First-principles data

At the HSE06 + transition-state theory with r2SCAN prefactors level, H_i in a-In-Si-O (In:Si = 5:1) (mean over samples) (remark: a learned potential made the glass; the activation energy is too high, to judge by measurements on In-Ga-Zn oxides) shows a log10 of the defect diffusion coefficient in cm²/s for charge state +1 at 100 °C of -19.2, a log10 of the defect diffusion coefficient in cm²/s for charge state +1 at 200 °C of -15.4, a log10 of the defect diffusion coefficient in cm²/s for charge state +1 at 300 °C of -13.0 and a log10 of the defect diffusion coefficient in cm²/s for charge state +1 at 400 °C of -11.2.
According to r2SCAN + transition-state theory, an H interstitial in amorphous In-Ga-Sn-Zn-O with atomic ratio In:Ga:Sn:Zn = 2:1:1:2 (145-atom sample no. 2) (remark: a learned potential made the glass; the activation energy is too high, to judge by measurements on In-Ga-Zn oxides) has a log10 of the defect diffusion coefficient in cm²/s for charge state +1 at 100 °C of -18.6, a log10 of the defect diffusion coefficient in cm²/s for charge state +1 at 200 °C of -14.9, a log10 of the defect diffusion coefficient in cm²/s for charge state +1 at 300 °C of -12.5 and a log10 of the defect diffusion coefficient in cm²/s for charge state +1 at 400 °C of -10.8.
According to r2SCAN + transition-state theory, H_i in a-In-W-O (In:W = 5:1) (165-atom sample no. 1) (remark: a learned potential made the glass; the activation energy is too high, to judge by measurements on In-Ga-Zn oxides) has a log10 of the defect diffusion coefficient in cm²/s for charge state +1 at 100 °C of -19.2, a log10 of the defect diffusion coefficient in cm²/s for charge state +1 at 200 °C of -15.3, a log10 of the defect diffusion coefficient in cm²/s for charge state +1 at 300 °C of -12.8 and a log10 of the defect diffusion coefficient in cm²/s for charge state +1 at 400 °C of -11.1.
At the HSE06 (relaxed in HSE06) + transition-state theory with r2SCAN prefactors level, interstitial H in amorphous In-Ga-Zn oxide (In:Ga:Zn = 2:3:1) (174-atom sample no. 8) (remark: a learned potential made the glass; the activation energy is too high, to judge by measurements) shows a log10 D (cm²/s) at 100 °C, EF at the CBM, with trapping in charge state -1 of -18.9.
According to HSE06 + transition-state theory with r2SCAN prefactors, H_i in a-In-Mg-O (In:Mg = 5:1) (mean over samples) (remark: a learned potential made the glass; the activation energy is too high, to judge by measurements on In-Ga-Zn oxides) has a log10 D (cm²/s) at 100 °C, EF at the CBM, with trapping in charge state -1 of -18.2, a log10 D (cm²/s) at 200 °C, EF at the CBM, with trapping in charge state -1 of -14.7, a log10 D (cm²/s) at 300 °C, EF at the CBM, with trapping in charge state -1 of -12.4 and a log10 D (cm²/s) at 400 °C, EF at the CBM, with trapping in charge state -1 of -10.8.
According to DD-PBE0 + transition-state theory with r2SCAN prefactors, interstitial H in amorphous Sn-Zn oxide (Sn:Zn = 1:2) (154-atom sample no. 5) (remark: a learned potential made the glass; the activation energy is too high, to judge by measurements on In-Ga-Zn oxides) has a log10 D (cm²/s) at 100 °C, EF at the CBM, with trapping in charge state -1 of -23.7, a log10 D (cm²/s) at 200 °C, EF at the CBM, with trapping in charge state -1 of -18.9, a log10 D (cm²/s) at 300 °C, EF at the CBM, with trapping in charge state -1 of -15.8 and a log10 D (cm²/s) at 400 °C, EF at the CBM, with trapping in charge state -1 of -13.5.
At the HSE06 (relaxed in HSE06) + transition-state theory with r2SCAN prefactors level, H_i in a-Ga-Zn-O (Ga:Zn = 1:2) (156-atom sample no. 3) (remark: a learned potential made the glass; the activation energy is too high, to judge by measurements) shows a log10 of the defect diffusion coefficient in cm²/s for charge state +1 at 100 °C of -18.1.
According to HSE06 (relaxed in HSE06) + transition-state theory with r2SCAN prefactors, interstitial hydrogen in amorphous indium tin zinc oxide (In:Sn:Zn = 4:1:1) (150-atom sample no. 5) (remark: a learned potential made the glass; the activation energy is too high, to judge by measurements on In-Ga-Zn oxides) has a log10 of the defect diffusion coefficient in cm²/s for charge state +1 at 100 °C of -17.8, a log10 of the defect diffusion coefficient in cm²/s for charge state +1 at 200 °C of -14.3, a log10 of the defect diffusion coefficient in cm²/s for charge state +1 at 300 °C of -12.0 and a log10 of the defect diffusion coefficient in cm²/s for charge state +1 at 400 °C of -10.4.
At the r2SCAN + transition-state theory level, H_i in amorphous InGaZnO4 (168-atom sample no. 5) (remark: a learned potential made the glass; the activation energy is too high, to judge by measurements) shows a log10 D (cm²/s) at 100 °C, EF at the CBM, with trapping in charge state -1 of -16.9, a log10 D (cm²/s) at 200 °C, EF at the CBM, with trapping in charge state -1 of -13.7 and a log10 D (cm²/s) at 300 °C, EF at the CBM, with trapping in charge state -1 of -11.6.
According to HISS + transition-state theory with r2SCAN prefactors, H_i in amorphous SnO2 (mean over samples) (remark: a learned potential made the glass; the activation energy is too high, to judge by measurements on In-Ga-Zn oxides) has a log10 of the defect diffusion coefficient in cm²/s for charge state +1 at 100 °C of -19.8, a log10 of the defect diffusion coefficient in cm²/s for charge state +1 at 200 °C of -16.0, a log10 of the defect diffusion coefficient in cm²/s for charge state +1 at 300 °C of -13.5 and a log10 of the defect diffusion coefficient in cm²/s for charge state +1 at 400 °C of -11.8.
At the r2SCAN + transition-state theory level, interstitial hydrogen in amorphous indium hafnium zinc oxide (In:Hf:Zn = 3:1:2) (mean over samples) (remark: a learned potential made the glass; the activation energy is too high, to judge by measurements on In-Ga-Zn oxides) shows a log10 of the defect diffusion coefficient in cm²/s for charge state +1 at 100 °C of -18.6, a log10 of the defect diffusion coefficient in cm²/s for charge state +1 at 200 °C of -15.0, a log10 of the defect diffusion coefficient in cm²/s for charge state +1 at 300 °C of -12.7 and a log10 of the defect diffusion coefficient in cm²/s for charge state +1 at 400 °C of -11.1.
At the HISS + transition-state theory with r2SCAN prefactors level, oxygen vacancy in amorphous indium–gallium oxide (In:Ga atomic ratio 1:5) (180-atom sample no. 6) (remark: a learned potential made the glass; not checked against measurements; corrected for the glass's own relaxation) shows a log10 D (cm²/s) at 100 °C, EF at the CBM, with trapping in charge state 0 of -42.7.
According to DD-PBE0 + transition-state theory with r2SCAN prefactors, H_i in a-In-Sn-O (In:Sn = 5:1) (155-atom sample no. 1) (remark: a learned potential made the glass; the activation energy is too high, to judge by measurements on In-Ga-Zn oxides) has a log10 of the defect diffusion coefficient in cm²/s for charge state +1 at 100 °C of -19.3, a log10 of the defect diffusion coefficient in cm²/s for charge state +1 at 200 °C of -15.8, a log10 of the defect diffusion coefficient in cm²/s for charge state +1 at 300 °C of -13.4 and a log10 of the defect diffusion coefficient in cm²/s for charge state +1 at 400 °C of -11.7.
At the HSE06 + transition-state theory with r2SCAN prefactors level, H_i in a-In-Zn-O (In:Zn = 5:1) (174-atom sample no. 3) (remark: a learned potential made the glass; the activation energy is too high, to judge by measurements; corrected for the glass's own relaxation) shows a log10 D (cm²/s) at 400 °C, EF at the CBM, with trapping in charge state -1 of -9.2.
At the r2SCAN + transition-state theory level, interstitial hydrogen in amorphous indium gallium zinc oxide (In:Ga:Zn = 2:1:3) (162-atom sample no. 3) (remark: a learned potential made the glass; the activation energy is too high, to judge by measurements) shows a log10 of the defect diffusion coefficient in cm²/s for charge state +1 at 100 °C of -15.1, a log10 of the defect diffusion coefficient in cm²/s for charge state +1 at 200 °C of -12.1, a log10 of the defect diffusion coefficient in cm²/s for charge state +1 at 300 °C of -10.2 and a log10 of the defect diffusion coefficient in cm²/s for charge state +1 at 400 °C of -8.9.
According to HISS + transition-state theory with r2SCAN prefactors, interstitial H in amorphous In-Ga-Sn oxide (In:Ga:Sn = 4:1:1) (mean over samples) (remark: a learned potential made the glass; the activation energy is too high, to judge by measurements on In-Ga-Zn oxides) has a log10 D (cm²/s) at 100 °C, EF at the CBM, with trapping in charge state -1 of -20.7, a log10 D (cm²/s) at 200 °C, EF at the CBM, with trapping in charge state -1 of -16.6, a log10 D (cm²/s) at 300 °C, EF at the CBM, with trapping in charge state -1 of -14.0 and a log10 D (cm²/s) at 400 °C, EF at the CBM, with trapping in charge state -1 of -12.1.
At the HSE06 + transition-state theory with r2SCAN prefactors level, oxygen vacancy in amorphous gallium–zinc oxide (Ga:Zn atomic ratio 1:5) (150-atom sample no. 7) (remark: a learned potential made the glass; not checked against measurements; corrected for the glass's own relaxation) shows a log10 D (cm²/s) at 100 °C, EF at the CBM, with trapping in charge state 0 of -22.5, a log10 D (cm²/s) at 200 °C, EF at the CBM, with trapping in charge state 0 of -18.1, a log10 D (cm²/s) at 300 °C, EF at the CBM, with trapping in charge state 0 of -15.2 and a log10 D (cm²/s) at 400 °C, EF at the CBM, with trapping in charge state 0 of -13.1.
At the HSE06 (relaxed in HSE06) + transition-state theory with r2SCAN prefactors level, an O vacancy in amorphous In-Ga oxide (In:Ga = 1:2) (180-atom sample no. 4) (remark: a learned potential made the glass; not checked against measurements; corrected for the glass's own relaxation) shows a log10 of the defect diffusion coefficient in cm²/s for charge state +2 at 100 °C of -20.0, a log10 of the defect diffusion coefficient in cm²/s for charge state +2 at 200 °C of -15.9, a log10 of the defect diffusion coefficient in cm²/s for charge state +2 at 300 °C of -13.2 and a log10 of the defect diffusion coefficient in cm²/s for charge state +2 at 400 °C of -11.4.
At the HISS + transition-state theory with r2SCAN prefactors level, H_i in a-In-Ti-O (In:Ti = 5:1) (155-atom sample no. 4) (remark: a learned potential made the glass; the activation energy is too high, to judge by measurements on In-Ga-Zn oxides) shows a log10 of the defect diffusion coefficient in cm²/s for charge state +1 at 100 °C of -15.2, a log10 of the defect diffusion coefficient in cm²/s for charge state +1 at 200 °C of -12.3, a log10 of the defect diffusion coefficient in cm²/s for charge state +1 at 300 °C of -10.4 and a log10 of the defect diffusion coefficient in cm²/s for charge state +1 at 400 °C of -9.1.
According to HSE06 (relaxed in HSE06) + transition-state theory with r2SCAN prefactors, H_i in a-In-Sn-O (In:Sn = 9:1) (153-atom sample no. 6) (remark: a learned potential made the glass; the activation energy is too high, to judge by measurements on In-Ga-Zn oxides) has a log10 of the defect diffusion coefficient in cm²/s for charge state +1 at 100 °C of -20.1, a log10 of the defect diffusion coefficient in cm²/s for charge state +1 at 200 °C of -16.1, a log10 of the defect diffusion coefficient in cm²/s for charge state +1 at 300 °C of -13.4 and a log10 of the defect diffusion coefficient in cm²/s for charge state +1 at 400 °C of -11.6.
According to HSE06 (relaxed in HSE06) + transition-state theory with r2SCAN prefactors, interstitial H in amorphous In-Ga-Zn oxide (In:Ga:Zn = 2:1:2) (mean over samples) (remark: a learned potential made the glass; the activation energy is too high, to judge by measurements) has a log10 D (cm²/s) at 100 °C, EF at the CBM, with trapping in charge state -1 of -17.9.
According to r2SCAN + transition-state theory, H_i in a-Ga-Zn-O (Ga:Zn = 1:1) (162-atom sample no. 7) (remark: a learned potential made the glass; the activation energy is too high, to judge by measurements) has a log10 of the defect diffusion coefficient in cm²/s for charge state +1 at 100 °C of -17.4, a log10 of the defect diffusion coefficient in cm²/s for charge state +1 at 200 °C of -14.1, a log10 of the defect diffusion coefficient in cm²/s for charge state +1 at 300 °C of -12.0 and a log10 of the defect diffusion coefficient in cm²/s for charge state +1 at 400 °C of -10.5.
At the r2SCAN + transition-state theory level, interstitial hydrogen in amorphous indium aluminum zinc oxide (In:Al:Zn = 3:1:2) (154-atom sample no. 5) (remark: a learned potential made the glass; the activation energy is too high, to judge by measurements on In-Ga-Zn oxides) shows a log10 of the defect diffusion coefficient in cm²/s for charge state +1 at 100 °C of -18.1, a log10 of the defect diffusion coefficient in cm²/s for charge state +1 at 200 °C of -14.6, a log10 of the defect diffusion coefficient in cm²/s for charge state +1 at 300 °C of -12.4 and a log10 of the defect diffusion coefficient in cm²/s for charge state +1 at 400 °C of -10.9.
At the r2SCAN + transition-state theory level, H_i in a-Sn-Zn-O (Sn:Zn = 1:1) (155-atom sample no. 3) (remark: a learned potential made the glass; the activation energy is too high, to judge by measurements on In-Ga-Zn oxides) shows a log10 D (cm²/s) at 100 °C, EF at the CBM, with trapping in charge state -1 of -15.6, a log10 D (cm²/s) at 200 °C, EF at the CBM, with trapping in charge state -1 of -12.8, a log10 D (cm²/s) at 300 °C, EF at the CBM, with trapping in charge state -1 of -11.0 and a log10 D (cm²/s) at 400 °C, EF at the CBM, with trapping in charge state -1 of -9.7.
According to DD-PBE0 + transition-state theory with r2SCAN prefactors, interstitial hydrogen in amorphous indium gallium zinc oxide (In:Ga:Zn = 1:4:1) (mean over samples) (remark: a learned potential made the glass; the activation energy is too high, to judge by measurements) has a log10 of the defect diffusion coefficient in cm²/s for charge state +1 at 100 °C of -19.9, a log10 of the defect diffusion coefficient in cm²/s for charge state +1 at 200 °C of -16.0 and a log10 of the defect diffusion coefficient in cm²/s for charge state +1 at 300 °C of -13.4.
According to HSE06 (relaxed in HSE06) + transition-state theory with r2SCAN prefactors, interstitial hydrogen in amorphous indium gallium zinc oxide (In:Ga:Zn = 3:1:2) (168-atom sample no. 7) (remark: a learned potential made the glass; the activation energy is too high, to judge by measurements) has a log10 of the defect diffusion coefficient in cm²/s for charge state +1 at 100 °C of -18.2, a log10 of the defect diffusion coefficient in cm²/s for charge state +1 at 200 °C of -14.5, a log10 of the defect diffusion coefficient in cm²/s for charge state +1 at 300 °C of -12.1 and a log10 of the defect diffusion coefficient in cm²/s for charge state +1 at 400 °C of -10.4.